DFT results

Tl2Ga2TeSe3 (Fmm2, orthorhombic) by PBEsol (remark: doubtful: the gap is so narrow that the bands may be inverted) => reciprocal of the direction-averaged inverse hole effective mass 0.403 m_0
Na2Li2Ta3NbO12 (R3, rhombohedral) by LDA => reciprocal of the direction-averaged inverse hole effective mass 2.362 m_0, isotropic shear modulus μ (Hill approximation) 80.93 GPa, E_Hill 200.7 GPa, elastic stiffness c11 233.8 GPa, elastic stiffness c12 56.43 GPa, elastic stiffness c13 82.60 GPa
hafnium tin sulfide HfSnS4 (Imma, orthorhombic) by vdW-DF => reciprocal of the direction-averaged inverse hole effective mass 0.358 m_0
ScBiSb2Te6 (Pm, monoclinic) by PBE+D3(BJ) (remark: doubtful) => reciprocal of the direction-averaged inverse hole effective mass 0.144 m_0
mercury zirconium sulfide HgZrS3 (R-3c, rhombohedral) by WC => reciprocal of the direction-averaged inverse hole effective mass 0.536 m_0
Al8AsP3Sb4 (I-4m2) by r2SCAN+D3(BJ) => reciprocal of the direction-averaged inverse hole effective mass 0.254 m_0, mixing enthalpy with respect to P-4m2 Al2AsSb and P-4m2 Al2PSb 1.322 meV/atom
Zn4SnSiGe2N8 (P1, triclinic) by PBE => reciprocal of the direction-averaged inverse hole effective mass 0.496 m_0, mixing enthalpy with respect to Pc Zn2SnGeN4 and Pc Zn2SiGeN4 0.331 meV/atom
HfTiGeSiO8 (Pm, monoclinic) by BLYP => reciprocal of the direction-averaged inverse hole effective mass 1.790 m_0
r-BN, sheet, 3-layer by PBEsol => reciprocal of the direction-averaged inverse hole effective mass 1.107 m_0
SiO2 (P6_222, hexagonal) by r2SCAN (remark: doubtful) => reciprocal of the direction-averaged inverse hole effective mass 2.768 m_0
Bi3SbS3Te3 (Pm) by PBE+D3(BJ) (remark: doubtful) => reciprocal of the direction-averaged inverse hole effective mass 0.172 m_0
indium aluminum sulfide InAlS3 (R3c, rhombohedral) by PBEsol => reciprocal of the direction-averaged inverse hole effective mass 0.652 m_0, isotropic shear modulus μ (Hill approximation) 39.37 GPa, E_Hill 102.8 GPa, elastic stiffness c11 154.0 GPa, elastic stiffness c12 72.56 GPa, elastic stiffness c13 52.02 GPa
Sc2Ge2Se2S3 (P3m1) by LDA (VWN) => reciprocal of the direction-averaged inverse hole effective mass 0.765 m_0
silver tungsten oxide Ag4WO4 (I4/mmm, tetragonal) by r2SCAN (remark: doubtful) => reciprocal of the direction-averaged inverse hole effective mass 0.360 m_0
zinc gallium aluminum oxide Zn2GaAl3O8 (R-3m, rhombohedral) by PBE (remark: doubtful) => reciprocal of the direction-averaged inverse hole effective mass 0.828 m_0
Na4Au2SbAs (Amm2, orthorhombic) by PBE => reciprocal of the direction-averaged inverse hole effective mass 0.296 m_0, isotropic shear modulus μ (Hill approximation) 13.63 GPa, E_Hill 35.07 GPa, maximum phonon frequency at Γ (simulation cell) 210.5 cm-1, mixing enthalpy with respect to Cmcm Na2AuSb and Cmcm Na2AuAs 4.382 meV/atom, Poisson's ratio (Voigt–Reuss–Hill average) 0.287